First-principles data

[LDA] ordered ZnS0.5Se0.5 [#8], shear strain of +3.6% between the [001] and [010] directions: calculated direct gap Eg,dir = 1.732 eV
[PBEsol] ScTaO4 [#36]: mean atomic volume = 12.7 Å3/atom
[PBE] Y2GeSiO7 [#8], uniaxial strain ∥ [001]: -1.5%: E_strain = 1.127 meV atom⁻¹, tension-positive uniaxial stress = -1.621 GPa
[MACE-MPA-0 (machine-learned potential)] CLYC (Cs2LiYCl6), -0.5% equibiaxial strain in (110): E_strain = 0.165 meV atom⁻¹, average in-plane stress (σxx + σyy)/2 (tensile > 0) = -0.173 GPa